Calculated properties

The recoil ejection of SiF2(OH) from the surface of rearranged form of amorphous SiO2 with OH, then modified (added HF: 4.1 per nm²) (kick along the outward normal to the group SiF2(OH) as a whole, which has 1 Si-O bond to the surface and whose Si lies 2.76 Å below the highest atom, 1.45 nm² cell at 0 K, one trajectory after a recoil of 15.33 eV) was studied in r2SCAN molecular dynamics (remark: a learned potential made the glass), where its m(SiF2(OH)) within the atomic spheres at t = 131.8 fs equals 0.27 Bohr magnetons, its m(SiF2(OH)) within the atomic spheres at t = 200.8 fs equals 0.46 Bohr magnetons, its m(SiF2(OH)) within the atomic spheres at t = 271.3 fs equals 0.47 Bohr magnetons, its m(SiF2(OH)) within the atomic spheres at t = 343.3 fs equals 0.42 Bohr magnetons, its m(SiF2(OH)) within the atomic spheres at t = 418.3 fs equals 0.46 Bohr magnetons and its m(SiF2(OH)) within the atomic spheres at t = 494.8 fs equals 0.48 Bohr magnetons.